Calculated properties

Q: What does PBEsol molecular dynamics give for one impact of a neutral 25 eV Ar atom on uncovered TiN(100) substrate (incident along the normal, aimed at a point 0.1 Å from the middle of the widest gap between the top atoms, on a line that passes 1.40 Å from N at the top and 1.58 Å from N at the top, slab at 0 K) (remark: not checked against measurements; one trajectory, not a mean)?
A: The number of substrate bonds left broken is 0.00.

Task: estimate the r2SCAN+rVV10 result for Br-covered Ag(111) at a coverage of 6.9 Br atoms/nm², starting from the clean surface (0.86 nm² cell) (remark: a rebuilt layer, which a real surface needn't reach).
Answer: average Bader charge, before surface modification, on surface Ag atoms that receive 2 added Br -0.02 e, avg. Bader partial charge, surface Ag carrying 2 added Br, after modification 0.20 e, mean Ag–Ag back-bond length before modification, for back bonds that stay intact, surface Ag bonded to 2 of the added Br 2.881 angstrom and mean bond distance from surface Ag carrying 2 added Br to its back-bonded Ag neighbours, intact bonds, after modification 2.884 angstrom